Relaxed structures from a DFT study of these cases:
- (ethylcyclopentadienyl)(pyrrolyl)ruthenium adsorbed on bare cubic TaN(100), distorted
- the reaction Ru(EtCp)(NC4H4) → Ru(EtCp)* + NC4H4* (Ru(EtCp)(NC4H4) = (ethylcyclopentadienyl)(pyrrolyl)ruthenium) on bare cubic TaN(100), distorted
- the reaction Ru(EtCp)(NC4H4) → Ru(NC4H4)* + EtCp* (Ru(EtCp)(NC4H4) = (ethylcyclopentadienyl)(pyrrolyl)ruthenium) on bare cubic TaN(100), distorted

They can include metastable forms and reference structures, such as a clean host or a free molecule. Learned potentials proposed many of the starting structures, and made any amorphous part.

A slab (C11H13N49RuTa48), relaxed in r2SCAN+rVV10 with the first 32 atoms held:
122
Lattice="12.4087 0 0 0 12.4087 0 0 0 27.5" pbc="T T F"
N 0 0 6
N 3.102 0 6
N 6.204 0 6
N 9.306 0 6
Ta 1.551 1.551 6
Ta 4.653 1.551 6
Ta 7.755 1.551 6
Ta 10.858 1.551 6
N 0 3.102 6
N 3.102 3.102 6
N 6.204 3.102 6
N 9.306 3.102 6
Ta 1.551 4.653 6
Ta 4.653 4.653 6
Ta 7.755 4.653 6
Ta 10.858 4.653 6
N 0 6.204 6
N 3.102 6.204 6
N 6.204 6.204 6
N 9.306 6.204 6
Ta 1.551 7.755 6
Ta 4.653 7.755 6
Ta 7.755 7.755 6
Ta 10.858 7.755 6
N 0 9.306 6
N 3.102 9.306 6
N 6.204 9.306 6
N 9.306 9.306 6
Ta 1.551 10.858 6
Ta 4.653 10.858 6
Ta 7.755 10.858 6
Ta 10.858 10.858 6
Ta 0.198 0.012 8.144
N 10.866 1.348 8.118
N 4.657 1.378 8.095
N 1.554 1.745 8.106
Ta 6.068 3.088 8.129
Ta 12.218 3.075 8.142
N 1.536 4.443 8.106
N 7.761 4.483 8.138
N 4.684 4.827 8.136
N 10.919 4.82 8.107
Ta 0.218 6.192 8.141
Ta 6.368 6.208 8.114
N 4.666 7.577 8.14
N 10.918 7.57 8.102
N 1.506 7.937 8.11
N 7.763 7.926 8.138
Ta 6.053 9.3 8.129
Ta 12.203 9.317 8.148
N 1.507 10.682 8.107
N 10.874 11.062 8.106
Ta 6.362 12.399 8.079
N 7.764 1.709 8.158
Ta 9.452 3.092 8.218
Ta 2.973 6.197 8.21
Ta 9.234 6.202 8.223
Ta 3.194 9.305 8.226
Ta 9.453 9.307 8.207
N 7.753 10.681 8.152
N 4.668 11.013 8.158
Ta 2.966 12.402 8.206
Ta 3.245 3.099 8.262
Ta 9.163 12.406 8.289
N 6.129 0.008 10.234
Ta 1.644 1.556 10.203
Ta 10.789 1.573 10.21
Ta 4.56 4.555 10.239
Ta 1.612 4.696 10.201
Ta 10.741 4.712 10.22
Ta 7.888 4.767 10.24
Ta 7.889 7.632 10.239
Ta 10.761 7.663 10.222
Ta 1.678 7.832 10.231
Ta 4.541 7.865 10.245
Ta 1.689 10.757 10.219
Ta 10.814 10.85 10.199
Ta 7.864 1.422 10.349
Ta 4.556 1.67 10.278
N 6.233 3.12 10.3
N 6.224 9.277 10.336
Ta 4.572 10.757 10.306
Ta 7.873 10.959 10.32
N 12.376 3.117 10.379
N 0.029 6.217 10.4
N 6.221 6.198 10.353
N 12.389 9.288 10.387
N 0.056 12.395 10.369
N 9.29 9.298 10.54
N 3.114 12.39 10.472
N 9.262 3.089 10.578
N 2.989 3.152 10.642
N 3.143 6.208 10.578
N 9.457 12.406 10.702
N 9.341 6.201 10.922
N 3.087 9.292 10.925
Ru 6.321 12.265 12.293
N 4.806 1.532 12.505
H 8.552 10.243 12.644
H 6.193 3.146 12.773
H 3.063 0.348 12.901
C 5.225 2.755 13.042
C 3.579 1.269 13.12
C 7.778 10.868 13.081
H 6.054 9.438 13.214
C 6.477 10.393 13.488
H 3.36 10.49 13.476
H 8.891 0.333 13.643
C 7.996 12.145 13.717
C 4.295 3.235 13.928
C 3.24 2.282 13.977
C 5.881 11.371 14.322
C 6.819 0.053 14.434
H 4.366 4.158 14.484
H 4.017 9.237 14.515
C 3.611 10.252 14.512
H 2.339 2.337 14.569
H 6.632 0.972 14.971
H 2.69 10.24 15.096
C 4.602 11.254 15.085
H 4.143 12.242 15.163
H 4.861 10.962 16.112

A slab (C11H13N49RuTa48), relaxed in r2SCAN+rVV10 with the first 32 atoms held:
122
Lattice="12.4087 0 0 0 12.4087 0 0 0 27.5" pbc="T T F"
N 0 0 6
N 3.102 0 6
N 6.204 0 6
N 9.306 0 6
Ta 1.551 1.551 6
Ta 4.653 1.551 6
Ta 7.755 1.551 6
Ta 10.858 1.551 6
N 0 3.102 6
N 3.102 3.102 6
N 6.204 3.102 6
N 9.306 3.102 6
Ta 1.551 4.653 6
Ta 4.653 4.653 6
Ta 7.755 4.653 6
Ta 10.858 4.653 6
N 0 6.204 6
N 3.102 6.204 6
N 6.204 6.204 6
N 9.306 6.204 6
Ta 1.551 7.755 6
Ta 4.653 7.755 6
Ta 7.755 7.755 6
Ta 10.858 7.755 6
N 0 9.306 6
N 3.102 9.306 6
N 6.204 9.306 6
N 9.306 9.306 6
Ta 1.551 10.858 6
Ta 4.653 10.858 6
Ta 7.755 10.858 6
Ta 10.858 10.858 6
Ta 9.172 0.013 8.111
N 4.61 1.356 8.099
N 10.859 1.381 8.144
N 1.588 1.724 8.097
N 7.76 1.726 8.148
Ta 9.439 3.099 8.118
N 1.601 4.455 8.091
N 4.603 4.828 8.094
N 10.853 4.816 8.142
Ta 9.163 6.204 8.13
N 4.601 7.579 8.132
N 10.866 7.57 8.141
N 1.6 7.94 8.104
N 7.744 7.897 8.105
Ta 9.45 9.278 8.104
N 1.592 10.668 8.095
N 7.78 10.686 8.129
N 4.613 11.046 8.097
N 10.84 11.014 8.148
Ta 6.301 0.001 8.228
Ta 3.319 3.087 8.154
Ta 6.05 3.108 8.196
Ta 12.319 3.097 8.235
N 7.758 4.494 8.163
Ta 0.157 6.197 8.195
Ta 2.895 6.197 8.169
Ta 3.319 9.315 8.158
Ta 6.055 9.29 8.196
Ta 12.323 9.302 8.23
Ta 0.147 12.4 8.203
Ta 2.891 12.4 8.161
Ta 6.278 6.201 8.279
Ta 4.77 1.443 10.211
Ta 7.628 1.438 10.244
Ta 1.422 1.608 10.216
Ta 10.972 1.66 10.239
Ta 10.975 4.537 10.239
Ta 1.413 4.572 10.21
Ta 1.442 7.843 10.221
Ta 11.003 7.867 10.238
Ta 10.988 10.738 10.242
Ta 1.439 10.788 10.218
Ta 4.766 10.948 10.213
Ta 7.631 10.991 10.23
N 3.109 3.079 10.307
N 9.311 3.101 10.348
Ta 4.781 4.748 10.292
Ta 7.608 4.789 10.308
N 9.329 6.187 10.332
Ta 4.825 7.613 10.285
Ta 7.691 7.676 10.345
N 3.145 9.299 10.344
N 9.324 9.31 10.304
N 3.059 -0.001 10.385
N 9.299 0 10.352
N 3.075 6.205 10.356
N 6.235 3.087 10.511
N 6.226 9.328 10.48
N 12.384 6.204 10.55
N 12.366 12.399 10.558
N 0.024 3.094 10.9
N 0.035 9.31 10.92
N 6.186 12.406 10.932
N 6.162 6.135 11.147
H 3.593 3.637 12.246
N 7.841 7.749 12.494
H 2.142 5.816 12.706
H 9.188 6.125 12.793
H 6.215 9.07 12.885
C 4.19 4.079 13.036
H 5.955 2.696 13.197
Ru 5.763 5.589 13.226
C 8.334 6.668 13.169
C 6.778 8.213 13.219
H 3.379 7.886 13.344
C 5.377 3.509 13.612
C 2.501 5.948 13.732
C 3.753 5.15 13.898
H 1.693 7.953 13.886
C 2.646 7.437 14.021
C 7.605 6.437 14.34
H 1.731 5.517 14.385
C 6.586 7.445 14.369
C 5.619 4.165 14.858
C 4.629 5.165 15.034
H 2.981 7.621 15.044
H 7.894 5.777 15.141
H 5.937 7.695 15.192
H 6.434 3.95 15.532
H 4.559 5.843 15.872

A slab (C11H13N49RuTa48), relaxed in r2SCAN+rVV10 with the first 32 atoms held:
122
Lattice="12.4087 0 0 0 12.4087 0 0 0 27.5" pbc="T T F"
N 0 0 6
N 3.102 0 6
N 6.204 0 6
N 9.306 0 6
Ta 1.551 1.551 6
Ta 4.653 1.551 6
Ta 7.755 1.551 6
Ta 10.858 1.551 6
N 0 3.102 6
N 3.102 3.102 6
N 6.204 3.102 6
N 9.306 3.102 6
Ta 1.551 4.653 6
Ta 4.653 4.653 6
Ta 7.755 4.653 6
Ta 10.858 4.653 6
N 0 6.204 6
N 3.102 6.204 6
N 6.204 6.204 6
N 9.306 6.204 6
Ta 1.551 7.755 6
Ta 4.653 7.755 6
Ta 7.755 7.755 6
Ta 10.858 7.755 6
N 0 9.306 6
N 3.102 9.306 6
N 6.204 9.306 6
N 9.306 9.306 6
Ta 1.551 10.858 6
Ta 4.653 10.858 6
Ta 7.755 10.858 6
Ta 10.858 10.858 6
Ta 2.89 0.014 8.149
Ta 9.145 0.009 8.12
N 4.59 1.391 8.109
N 10.837 1.369 8.128
N 7.745 1.727 8.125
N 1.551 1.759 8.101
Ta 3.282 3.134 8.144
Ta 9.449 3.105 8.106
N 1.529 4.451 8.086
N 7.756 4.504 8.134
N 10.852 4.829 8.102
N 4.66 4.854 8.107
Ta 2.922 6.176 8.142
Ta 9.158 6.223 8.092
N 4.641 7.556 8.109
N 1.611 7.918 8.116
N 7.754 7.934 8.15
Ta 3.315 9.3 8.148
Ta 9.463 9.291 8.129
N 1.609 10.674 8.106
N 7.768 10.687 8.14
N 4.594 11.048 8.103
N 10.835 11.023 8.143
Ta 0.122 0.002 8.215
Ta 6.279 0.003 8.219
Ta 6.061 3.112 8.207
Ta 0.143 6.204 8.226
N 10.866 7.588 8.167
Ta 6.068 9.312 8.204
Ta 12.329 9.299 8.221
Ta 12.243 3.092 8.272
Ta 6.357 6.21 8.281
Ta 7.643 1.447 10.233
Ta 1.52 1.478 10.193
Ta 4.786 1.486 10.221
N 9.259 3.091 10.233
Ta 4.709 4.633 10.198
Ta 1.523 4.714 10.181
Ta 4.701 7.778 10.201
Ta 1.409 7.854 10.238
Ta 1.435 10.761 10.233
Ta 4.762 10.957 10.227
Ta 7.615 10.991 10.244
N 9.287 0 10.341
Ta 10.951 1.696 10.309
Ta 10.951 4.501 10.251
N 9.394 6.184 10.261
Ta 7.646 7.652 10.322
Ta 10.968 7.848 10.29
N 9.315 9.315 10.329
Ta 10.995 10.735 10.254
N 3.156 3.077 10.383
Ta 7.62 4.805 10.354
N 3.06 6.24 10.402
N 3.122 9.326 10.392
N 3.091 12.388 10.412
N 12.404 6.19 10.546
N 0.203 3.089 10.553
N 6.236 3.126 10.558
N 6.232 9.316 10.55
N 12.381 12.404 10.568
N 6.04 6.226 10.671
N 6.184 0.007 10.944
N 0.024 9.325 10.985
Ru 8.998 6.248 12.348
H 7.736 9.011 12.62
C 10.837 3.642 12.663
H 11.731 4.259 12.669
C 10.75 2.23 12.848
N 9.61 4.217 12.776
H 11.582 1.573 13.071
C 8.734 3.209 13.086
C 8.232 8.165 13.08
C 9.386 1.991 13.162
H 7.681 3.424 13.2
H 12.389 6.605 13.174
H 10.372 8.868 13.156
H 8.943 1.04 13.42
C 9.633 8.132 13.441
H 6.516 6.87 13.752
C 7.573 7.086 13.774
H 0.041 8.101 14.099
C 12.383 7.015 14.188
C 9.848 7.016 14.287
C 8.569 6.375 14.485
H 0.871 6.669 14.706
C 11.126 6.586 14.934
H 11.109 5.498 15.045
H 8.413 5.481 15.07
H 11.149 6.989 15.955

A slab (C11H13N49RuTa48), relaxed in r2SCAN+rVV10 with the first 32 atoms held:
122
Lattice="12.4087 0 0 0 12.4087 0 0 0 27.5" pbc="T T F"
N 0 0 6
N 3.102 0 6
N 6.204 0 6
N 9.306 0 6
Ta 1.551 1.551 6
Ta 4.653 1.551 6
Ta 7.755 1.551 6
Ta 10.858 1.551 6
N 0 3.102 6
N 3.102 3.102 6
N 6.204 3.102 6
N 9.306 3.102 6
Ta 1.551 4.653 6
Ta 4.653 4.653 6
Ta 7.755 4.653 6
Ta 10.858 4.653 6
N 0 6.204 6
N 3.102 6.204 6
N 6.204 6.204 6
N 9.306 6.204 6
Ta 1.551 7.755 6
Ta 4.653 7.755 6
Ta 7.755 7.755 6
Ta 10.858 7.755 6
N 0 9.306 6
N 3.102 9.306 6
N 6.204 9.306 6
N 9.306 9.306 6
Ta 1.551 10.858 6
Ta 4.653 10.858 6
Ta 7.755 10.858 6
Ta 10.858 10.858 6
N 4.612 1.363 8.097
N 10.84 1.392 8.149
N 1.592 1.742 8.097
N 7.781 1.721 8.13
Ta 9.451 3.128 8.104
N 1.599 4.469 8.106
N 7.745 4.508 8.106
N 4.598 4.828 8.126
N 10.864 4.839 8.14
Ta 9.161 6.204 8.127
N 4.601 7.58 8.095
N 10.851 7.594 8.139
N 1.599 7.956 8.091
Ta 9.437 9.312 8.119
N 1.588 10.684 8.098
N 7.757 10.683 8.149
N 10.86 11.027 8.144
N 4.61 11.053 8.101
Ta 9.173 12.394 8.111
Ta 0.149 0.009 8.202
Ta 2.891 0.009 8.16
Ta 6.3 0 8.227
Ta 3.318 3.094 8.162
Ta 6.057 3.119 8.202
Ta 12.322 3.107 8.23
Ta 0.154 6.213 8.192
Ta 2.892 6.211 8.165
N 7.756 7.915 8.169
Ta 3.321 9.323 8.155
Ta 6.048 9.302 8.197
Ta 12.319 9.312 8.234
Ta 6.27 6.199 8.276
Ta 7.63 1.42 10.233
Ta 4.768 1.464 10.216
Ta 1.44 1.618 10.218
Ta 10.988 1.67 10.242
Ta 11.004 4.543 10.237
Ta 1.442 4.566 10.221
Ta 1.412 7.831 10.208
Ta 10.975 7.87 10.237
Ta 10.971 10.748 10.239
Ta 1.423 10.8 10.216
Ta 4.773 10.961 10.213
Ta 7.628 10.971 10.243
N 3.142 3.106 10.346
N 9.326 3.1 10.305
Ta 7.702 4.744 10.346
Ta 4.826 4.788 10.304
N 3.068 6.205 10.345
N 9.336 6.225 10.32
Ta 7.606 7.624 10.293
Ta 4.776 7.658 10.29
N 3.112 9.334 10.306
N 3.06 0 10.384
N 9.298 0 10.353
N 9.307 9.305 10.352
N 6.233 3.085 10.493
N 6.237 9.316 10.523
N 12.365 0.008 10.558
N 12.385 6.205 10.55
N 6.188 0.006 10.936
N 0.036 3.097 10.915
N 0.024 9.313 10.894
N 6.148 6.258 11.139
H 3.438 8.657 12.252
N 7.916 4.734 12.494
H 9.113 6.479 12.742
H 6.42 3.28 12.933
H 5.375 10.273 12.892
H 2.649 6.166 13.025
C 3.882 8.043 13.029
C 8.316 5.87 13.14
C 6.904 4.193 13.239
Ru 5.526 6.601 13.191
H 7.56 9.19 13.414
C 3.395 6.78 13.507
C 5.555 9.844 13.885
C 4.875 8.516 13.957
C 7.055 9.825 14.147
H 7.469 10.832 14.075
C 7.56 6.077 14.295
C 6.652 4.972 14.372
H 5.063 10.518 14.598
C 4.028 6.512 14.758
C 4.934 7.571 15.036
H 7.762 6.812 15.058
H 7.285 9.439 15.143
H 6.055 4.68 15.221
H 3.862 5.636 15.367
H 5.576 7.642 15.902

A slab (C11H13N49RuTa48), relaxed in r2SCAN+rVV10 with the first 32 atoms held:
122
Lattice="12.4087 0 0 0 12.4087 0 0 0 27.5" pbc="T T F"
N 0 0 6
N 3.102 0 6
N 6.204 0 6
N 9.306 0 6
Ta 1.551 1.551 6
Ta 4.653 1.551 6
Ta 7.755 1.551 6
Ta 10.858 1.551 6
N 0 3.102 6
N 3.102 3.102 6
N 6.204 3.102 6
N 9.306 3.102 6
Ta 1.551 4.653 6
Ta 4.653 4.653 6
Ta 7.755 4.653 6
Ta 10.858 4.653 6
N 0 6.204 6
N 3.102 6.204 6
N 6.204 6.204 6
N 9.306 6.204 6
Ta 1.551 7.755 6
Ta 4.653 7.755 6
Ta 7.755 7.755 6
Ta 10.858 7.755 6
N 0 9.306 6
N 3.102 9.306 6
N 6.204 9.306 6
N 9.306 9.306 6
Ta 1.551 10.858 6
Ta 4.653 10.858 6
Ta 7.755 10.858 6
Ta 10.858 10.858 6
Ta 2.873 0.005 8.139
N 4.546 1.382 8.093
N 10.728 1.365 8.094
N 7.763 1.741 8.116
N 1.623 1.762 8.133
Ta 12.257 3.036 8.147
N 7.708 4.407 8.082
N 1.511 4.47 8.126
N 4.752 4.839 8.088
Ta 9.171 6.113 8.069
Ta 0.195 6.21 8.143
Ta 6.453 6.189 8.149
N 4.771 7.554 8.089
N 10.868 7.561 8.073
N 1.527 7.959 8.147
N 7.763 10.643 8.127
N 1.588 10.65 8.144
N 4.56 11.015 8.089
N 10.763 11.036 8.102
Ta 9.08 12.395 8.145
Ta 0.045 0.01 8.182
Ta 6.022 3.068 8.196
Ta 9.471 3.141 8.178
Ta 3.278 3.156 8.192
N 10.961 4.795 8.168
Ta 3.043 6.214 8.183
N 7.792 7.875 8.199
Ta 3.274 9.257 8.163
Ta 6.057 9.306 8.179
Ta 9.46 9.273 8.173
Ta 12.259 9.327 8.207
Ta 6.255 12.403 8.179
Ta 1.427 1.442 10.233
Ta 7.638 1.434 10.217
Ta 4.769 1.462 10.216
Ta 10.972 1.47 10.226
Ta 4.546 4.732 10.204
Ta 7.829 4.682 10.233
Ta 1.688 4.776 10.23
N 9.368 6.362 10.167
Ta 1.724 7.672 10.239
Ta 4.577 7.682 10.198
Ta 10.959 7.862 10.186
Ta 1.412 10.952 10.247
Ta 4.754 10.951 10.206
Ta 7.607 10.957 10.223
Ta 10.972 10.964 10.222
N 9.284 2.945 10.349
N 0.03 3.146 10.336
N 3.073 -0.001 10.418
N 3.092 3.05 10.413
Ta 10.735 4.645 10.441
N 0.06 6.218 10.377
N 6.267 6.254 10.382
N 6.202 9.256 10.42
N 9.287 9.328 10.369
N 3.109 9.364 10.415
N 9.272 12.382 10.421
N 6.234 3.165 10.45
N 0.077 9.301 10.547
Ta 7.841 7.716 10.774
N 6.18 0.002 10.929
N 12.397 0.001 10.94
N 3.146 6.218 10.925
Ru 9.39 6.002 12.119
N 10.933 4.336 12.619
H 5.78 4.55 12.689
H 9.693 2.599 12.832
H 5.129 7.035 12.788
C 10.657 3.036 13.044
H 0.199 5.62 12.966
C 7.603 8.156 12.954
C 12.185 4.641 13.136
H 9.715 8.959 13.073
H 7.018 9.058 13.143
C 9.062 8.109 13.216
C 7.131 6.875 13.484
H 4.272 4.886 13.58
C 5.354 5.041 13.574
C 5.686 6.525 13.588
C 11.709 2.545 13.782
C 0.279 3.572 13.84
C 9.383 6.98 14.027
C 8.191 6.178 14.099
H 11.764 1.568 14.238
H 1.229 3.535 14.352
H 5.77 4.525 14.441
H 5.305 6.971 14.517
H 10.299 6.827 14.581
H 8.085 5.256 14.653

A slab (C11H13N49RuTa48), relaxed in r2SCAN+rVV10 with the first 32 atoms held:
122
Lattice="12.4087 0 0 0 12.4087 0 0 0 27.5" pbc="T T F"
N 0 0 6
N 3.102 0 6
N 6.204 0 6
N 9.306 0 6
Ta 1.551 1.551 6
Ta 4.653 1.551 6
Ta 7.755 1.551 6
Ta 10.858 1.551 6
N 0 3.102 6
N 3.102 3.102 6
N 6.204 3.102 6
N 9.306 3.102 6
Ta 1.551 4.653 6
Ta 4.653 4.653 6
Ta 7.755 4.653 6
Ta 10.858 4.653 6
N 0 6.204 6
N 3.102 6.204 6
N 6.204 6.204 6
N 9.306 6.204 6
Ta 1.551 7.755 6
Ta 4.653 7.755 6
Ta 7.755 7.755 6
Ta 10.858 7.755 6
N 0 9.306 6
N 3.102 9.306 6
N 6.204 9.306 6
N 9.306 9.306 6
Ta 1.551 10.858 6
Ta 4.653 10.858 6
Ta 7.755 10.858 6
Ta 10.858 10.858 6
N 4.614 1.368 8.103
N 10.851 1.363 8.12
N 7.758 1.72 8.139
N 1.533 1.753 8.062
Ta 9.445 3.093 8.129
N 1.555 4.445 8.096
N 7.763 4.474 8.145
N 4.596 4.818 8.114
N 10.837 4.83 8.119
Ta 2.895 6.181 8.148
Ta 9.149 6.202 8.116
N 4.603 7.56 8.104
N 10.846 7.574 8.149
N 1.612 7.932 8.107
N 7.761 7.924 8.144
Ta 9.46 9.29 8.115
N 1.619 10.679 8.097
N 7.771 10.676 8.146
N 4.601 11.046 8.108
N 10.841 11.018 8.145
Ta 9.15 12.405 8.112
Ta 2.89 0.034 8.18
Ta 3.283 3.085 8.17
Ta 6.046 3.1 8.19
Ta 0.134 6.202 8.21
Ta 6.281 6.198 8.226
Ta 3.328 9.303 8.156
Ta 6.062 9.303 8.188
Ta 12.331 9.297 8.221
Ta 0.155 12.405 8.222
Ta 6.288 12.401 8.226
Ta 12.277 3.091 8.268
Ta 7.614 1.425 10.239
Ta 4.776 1.469 10.221
Ta 10.968 1.65 10.221
Ta 10.94 4.574 10.211
Ta 1.467 4.714 10.2
Ta 4.774 4.732 10.231
Ta 7.618 4.767 10.241
Ta 7.619 7.638 10.245
Ta 4.757 7.664 10.226
Ta 1.425 7.822 10.229
Ta 10.979 7.86 10.249
Ta 1.425 10.747 10.213
Ta 10.981 10.728 10.243
Ta 4.763 10.936 10.226
Ta 7.624 10.962 10.243
Ta 1.491 1.522 10.293
N 3.138 3.111 10.343
N 9.307 9.301 10.348
N 9.288 12.401 10.349
N 9.299 3.102 10.353
N 3.064 6.223 10.411
N 9.29 6.205 10.36
N 3.132 9.296 10.355
N 3.087 12.361 10.392
N 6.226 3.1 10.542
N 6.227 9.298 10.546
N 12.348 12.372 10.527
N 0.074 3.142 10.634
N 12.36 6.213 10.609
N 6.18 6.205 10.944
N 6.18 12.4 10.929
N 0.015 9.3 10.951
H 9.78 1.799 12.425
N 1.551 1.435 12.51
H 10.882 4.437 12.824
H 1.843 3.519 12.947
H 1.425 11.726 12.896
H 8.398 4.122 13.136
C 1.557 0.303 13.318
C 10.235 1.732 13.408
C 1.764 2.522 13.352
H 8.905 5.783 13.475
C 10.445 4.293 13.827
C 8.987 4.748 13.815
H 10.223 11.942 13.814
Ru 12.347 1.55 14.052
C 10.413 0.537 14.165
C 10.586 2.859 14.217
H 11.04 4.921 14.496
C 1.844 0.659 14.659
C 1.971 2.076 14.681
H 8.54 4.669 14.808
C 10.856 0.917 15.468
C 10.963 2.345 15.499
H 2.199 2.699 15.531
H 1.95 12.387 15.488
H 11.076 0.246 16.285
H 11.275 2.94 16.344

A slab (C11H13N49RuTa48), relaxed in r2SCAN+rVV10 with the first 32 atoms held:
122
Lattice="12.4087 0 0 0 12.4087 0 0 0 27.5" pbc="T T F"
N 0 0 6
N 3.102 0 6
N 6.204 0 6
N 9.306 0 6
Ta 1.551 1.551 6
Ta 4.653 1.551 6
Ta 7.755 1.551 6
Ta 10.858 1.551 6
N 0 3.102 6
N 3.102 3.102 6
N 6.204 3.102 6
N 9.306 3.102 6
Ta 1.551 4.653 6
Ta 4.653 4.653 6
Ta 7.755 4.653 6
Ta 10.858 4.653 6
N 0 6.204 6
N 3.102 6.204 6
N 6.204 6.204 6
N 9.306 6.204 6
Ta 1.551 7.755 6
Ta 4.653 7.755 6
Ta 7.755 7.755 6
Ta 10.858 7.755 6
N 0 9.306 6
N 3.102 9.306 6
N 6.204 9.306 6
N 9.306 9.306 6
Ta 1.551 10.858 6
Ta 4.653 10.858 6
Ta 7.755 10.858 6
Ta 10.858 10.858 6
N 4.548 1.38 8.098
N 10.748 1.357 8.108
N 1.622 1.739 8.122
N 7.773 1.766 8.111
Ta 9.49 3.129 8.147
N 1.512 4.458 8.12
N 7.765 4.469 8.068
N 4.728 4.832 8.092
N 10.953 4.802 8.062
Ta 0.198 6.22 8.138
Ta 6.418 6.22 8.133
N 4.732 7.576 8.087
N 10.918 7.592 8.139
N 7.801 7.878 8.063
N 1.515 7.97 8.148
N 1.585 10.652 8.105
N 7.766 10.665 8.118
N 4.588 11.014 8.094
N 10.751 11.057 8.097
Ta 0.04 0.018 8.178
Ta 6.265 0.017 8.181
Ta 9.074 0.006 8.153
Ta 12.279 3.015 8.153
Ta 3.273 3.138 8.177
Ta 6.047 3.078 8.174
Ta 3.026 6.208 8.19
Ta 3.271 9.282 8.16
Ta 6.087 9.295 8.194
Ta 9.465 9.28 8.181
Ta 12.231 9.355 8.183
Ta 2.893 12.398 8.189
Ta 9.219 6.183 8.35
Ta 1.476 1.435 10.232
Ta 4.792 1.472 10.219
Ta 7.684 1.505 10.229
Ta 4.504 4.723 10.203
Ta 1.677 4.767 10.224
Ta 4.55 7.629 10.203
Ta 1.702 7.663 10.235
Ta 1.493 10.94 10.212
Ta 4.783 10.978 10.209
Ta 7.644 11.004 10.232
Ta 11.022 10.98 10.217
Ta 10.982 1.467 10.286
N 9.318 2.997 10.26
Ta 10.827 4.55 10.262
Ta 7.73 4.909 10.294
N 8.776 6.893 10.331
Ta 10.767 7.586 10.297
N 9.296 0.008 10.395
N 3.084 3.027 10.416
N 0.096 3.131 10.357
N 6.236 3.185 10.405
N 0.055 6.215 10.408
N 6.107 6.179 10.392
N 0.023 9.25 10.398
N 6.237 9.258 10.393
N 3.115 9.356 10.417
N 9.388 9.451 10.388
N 3.119 0.002 10.469
N 6.204 0.039 10.941
N 3.122 6.192 10.947
N 0.083 12.377 10.935
Ta 7.885 8.343 11.39
Ru 9.446 5.781 11.958
H 10.213 11.09 12.533
C 10.533 1.839 12.902
C 10.866 3.207 12.914
H 11.848 3.655 12.875
H 11.233 1.026 13.047
C 9.121 1.801 13.131
N 9.758 3.986 13.064
H 10.888 8.623 13.055
C 8.7 3.116 13.217
H 5.549 9.578 13.194
H 8.51 0.924 13.29
C 6.534 9.16 13.346
C 7.755 9.883 13.308
H 7.848 10.959 13.28
H 7.698 3.494 13.363
C 6.824 7.795 13.539
C 8.825 8.946 13.5
C 10.629 10.721 13.485
H 11.707 10.88 13.476
H 6.107 6.987 13.566
C 8.235 7.65 13.645
C 10.277 9.261 13.709
H 8.757 6.741 13.954
H 10.194 11.367 14.251
H 10.55 8.978 14.732

A slab (C11H13N49RuTa48), relaxed in r2SCAN+rVV10 with the first 32 atoms held:
122
Lattice="12.4087 0 0 0 12.4087 0 0 0 27.5" pbc="T T F"
N 0 0 6
N 3.102 0 6
N 6.204 0 6
N 9.306 0 6
Ta 1.551 1.551 6
Ta 4.653 1.551 6
Ta 7.755 1.551 6
Ta 10.858 1.551 6
N 0 3.102 6
N 3.102 3.102 6
N 6.204 3.102 6
N 9.306 3.102 6
Ta 1.551 4.653 6
Ta 4.653 4.653 6
Ta 7.755 4.653 6
Ta 10.858 4.653 6
N 0 6.204 6
N 3.102 6.204 6
N 6.204 6.204 6
N 9.306 6.204 6
Ta 1.551 7.755 6
Ta 4.653 7.755 6
Ta 7.755 7.755 6
Ta 10.858 7.755 6
N 0 9.306 6
N 3.102 9.306 6
N 6.204 9.306 6
N 9.306 9.306 6
Ta 1.551 10.858 6
Ta 4.653 10.858 6
Ta 7.755 10.858 6
Ta 10.858 10.858 6
Ta 2.88 0.009 8.143
N 4.585 1.382 8.107
N 10.822 1.369 8.136
N 7.749 1.715 8.138
N 1.565 1.755 8.105
Ta 3.286 3.129 8.146
Ta 9.441 3.111 8.131
N 1.538 4.451 8.105
N 10.854 4.819 8.094
N 4.654 4.851 8.109
Ta 2.905 6.176 8.146
Ta 9.148 6.209 8.079
N 4.633 7.545 8.11
N 1.602 7.918 8.108
Ta 3.31 9.291 8.149
Ta 9.456 9.307 8.128
N 1.599 10.672 8.109
N 7.747 10.681 8.14
N 4.59 11.04 8.101
N 10.842 11.028 8.14
Ta 9.139 12.399 8.112
Ta 0.125 0.001 8.206
Ta 6.056 3.104 8.217
N 7.743 4.491 8.155
Ta 0.136 6.203 8.204
N 10.843 7.594 8.158
N 7.758 7.928 8.157
Ta 6.057 9.301 8.209
Ta 12.322 9.301 8.222
Ta 6.274 12.406 8.222
Ta 12.263 3.097 8.261
Ta 6.35 6.204 8.286
Ta 7.62 1.427 10.24
Ta 1.487 1.513 10.201
Ta 4.769 1.477 10.221
Ta 10.95 1.637 10.237
Ta 1.459 4.63 10.202
Ta 4.708 4.614 10.202
N 9.379 6.188 10.23
Ta 4.703 7.753 10.201
Ta 1.403 7.86 10.225
Ta 10.977 10.737 10.246
Ta 1.421 10.765 10.233
Ta 4.751 10.936 10.222
Ta 7.62 10.972 10.24
N 9.276 3.074 10.301
Ta 10.953 4.526 10.28
Ta 7.644 4.775 10.347
Ta 7.634 7.643 10.323
Ta 10.944 7.85 10.302
N 9.292 9.33 10.331
N 9.287 12.406 10.349
N 3.132 3.071 10.392
N 3.046 6.21 10.366
N 3.12 9.315 10.39
N 3.072 12.386 10.392
N 12.401 6.212 10.47
N 6.245 3.106 10.571
N 6.226 9.303 10.551
N 12.369 12.397 10.576
N 0.104 3.045 10.657
N 6.051 6.19 10.691
N 6.169 12.401 10.924
N 0.009 9.314 10.957
Ru 9.195 6.358 12.284
N 10.686 4.655 12.496
H 9.317 3.022 12.754
H 7.061 8.45 12.787
H 12.39 5.882 12.926
C 10.262 3.442 13.054
H 9.643 9.192 13.083
C 11.878 4.963 13.159
H 5.675 6.165 13.235
C 7.857 7.825 13.181
H 6.831 3.938 13.316
C 9.211 8.264 13.425
C 7.645 6.577 13.881
C 11.159 3.01 13.997
C 12.192 3.986 14.066
C 6.327 5.9 14.073
C 6.4 4.387 14.216
C 9.849 7.264 14.194
H 5.405 3.964 14.365
C 8.893 6.222 14.456
H 10.877 7.267 14.516
H 11.08 2.104 14.578
H 0.654 3.967 14.702
H 9.106 5.307 14.989
H 5.863 6.329 14.97
H 7.019 4.091 15.066
